* amorphous SiO2 surface carrying 4.1 × 10¹⁴ OH/cm², band of the O-H stretch of hydrogen-bonded OH bonded to Si (the lower in wavenumber of 2 such; one mode per cell) at the reacting site after the step (O)2Hf(NEtMe)2* + H2O → (O)2Hf(NEtMe)(OH)* + HNEtMe (earlier: Hf(NEtMe)4 binds at O-H and loses NEtMe as HNEtMe, then the grafted group loses NEtMe as HNEtMe to another O-H), in-plane cell area of 1.5 nm²: r²SCAN+rVV10 (remark: not checked against measurements; one small patch, and a learned potential made the glass; the product may have lower forms) IR intensity per cell with the field normal to the surface 0.1 km/mol